At the PW91 level, alpha-quartz SiO$_2$ (remark: doubtful: it includes the strain energy of another functional's geometry) shows an energy relative to the rutile structure of -186.2 meV/atom. According to MACE-MPA-0 (machine-learned potential), fluorite-type SnO$_2$ has an energy relative to the rutile structure of 216.8 meV/atom. At the GGA-PBEsol level, GeO2 [Fm-3m] shows an energy relative to the rutile structure of 662.5 meV/atom.